Formula; Method; Bond length r(Ti–Cl) (reactant 1, reacting bond) [Å]; Mayer bond order (MBO) of the reactive Ti–Cl bond in the first reactant; Hirshfeld atomic charge on titanium in reactant 1 [e]; Reacting H-Si bond distance in reactant 2 [Å]; Mayer bond order in reactant 2 of the H–Si bond involved in the reaction
silylation channel of the gas-phase Ti(CH3)Cl3 + SiHCl3 reaction leading to Ti(SiCl3)(CH3)Cl2 + HCl; ωB97X-D3(BJ); 2.17; 1.15; 0.45; 1.47; 0.94